First-principles data

r²SCAN+rVV10 shifted to the HSE06 gap predicts that monoclinic Cs₃HIF in P2₁/m has an onset of direct absorption at 1 per μm of 4.21 eV, a calculated onset above band gap of 0.10 eV, an onset of direct absorption at 10 per μm of 4.48 eV, a direct absorption at 589 nm of 0.00 per μm and an efficiency of an ideal solar cell 0.5 μm thick by direct absorption of 0.0 %.
r²SCAN predicts that rhombohedral LiSr₃OsO₆ in R3̄c has a hole mass (in the ab plane) of 12 m_e and a hole mass (along c) of 9.2 m_e.
r²SCAN shifted to the HSE06 gap predicts that triclinic Y₆CrGe₂S₁₄ in P1 has a refractive index at 589 nm (at 35° from c) of 2.70, a refractive index at 589 nm (at 39° from b) of 2.74 and a refractive index at 589 nm (at 46° from a) of 2.90.
r²SCAN with spin–orbit coupling predicts that orthorhombic YCuHfS₄ in Imma has a valence spin splitting of 0.00 meV, a valence spin splitting coefficient α of 0.00 eV Å, a conduction spin splitting of 0.00 meV and a conduction spin splitting coefficient α of 0.00 eV Å.
r²SCAN shifted to the HSE06 gap with spin–orbit coupling predicts that cubic ZrIrBi in F4̄3m has a direct absorption at 589 nm of 11 per μm and an efficiency of an ideal solar cell 0.5 μm thick by direct absorption of 23.5 %.
r²SCAN+rVV10 predicts that monoclinic Cs₆H₅F in C2/m has a nearest neighbours (Cs–F) of 3.01 Å and a nearest neighbours (Cs–H) of 3.10 Å.
r²SCAN shifted to the HSE06 gap gives Sr3Sn2 in P43212 a refractive index at long wavelengths of 4.29, an electronic permittivity of 18.4, a refractive index at 589 nm of 3.22, a birefringence at long wavelengths of 0.041, a birefringence at 589 nm of 0.496 and an onset of direct absorption at 1 per μm of 0.84 eV.
r²SCAN predicts that tetragonal Sc₂Ni₄GaGe₃ in P4̄m2 has a site moments (Sc) of 0.03 μB.
r²SCAN predicts that tetragonal SrIrAl₄Si₂ in P4/mmm has an elastic constant (C11) of 177 GPa, an elastic constant (C12) of 58.4 GPa, an elastic constant (C13) of 63.8 GPa, an elastic constant (C33) of 168 GPa, an elastic constant (C44) of 65.8 GPa and an elastic constant (C66) of 56.7 GPa.
r²SCAN gives tetragonal Li₂PtAu₅ in I4/mmm an interband ε2 (0.5 eV) of 75, an interband ε2 (0.75 eV) of 44, an interband ε2 (1 eV) of 34, an interband ε2 (1.25 eV) of 37, an interband ε2 (1.5 eV) of 22 and an interband ε2 (2 eV) of 14.
r²SCAN gives La2Rh2Sb in Immm a states at the Fermi level per eV per atom of its element (La 5d) of 0.44, a states at the Fermi level per eV per atom of its element (La 4f) of 0.054, a states at the Fermi level per eV per atom of its element (Rh 4d) of 0.34, a states at the Fermi level per eV per atom of its element (Sb 5s) of 0.022 and a states at the Fermi level per eV per atom of its element (Sb 5p) of 0.29.
r²SCAN predicts that orthorhombic CaPtAuAl₅ in Imm2 has a formation energy of -0.69 eV/atom.
r²SCAN gives CdIn2S4 in Fd-3m a band centre from the valence band top (filled shells, S 3p) of -1.88 eV.
r²SCAN predicts that orthorhombic TaNiVS₄ in Imma has a nearest neighbours (Ni–S) of 2.17 Å, a nearest neighbours (Ta–S) of 2.44 Å and a nearest neighbours (V–S) of 2.44 Å.
r²SCAN+rVV10 predicts that monoclinic Cs₂Ba₃I₈ in C2/m has a calculated band gap of 4.44 eV.
r²SCAN+rVV10 gives HfPoSe4 in P2/m an electron mass (along b) of 0.21 m_e, an electron mass (at 12° from c) of 0.47 m_e and an electron mass (at 12° from the normal to the bc plane) of 1.3 m_e.